La₃Pd₂Sn₄ (010) surface (C2/m), 4.7 Å thick layer / vdW-DF-cx (remark: doubtful: it includes the strain energy of another functional's geometry) / surface energy 1.15 J/m2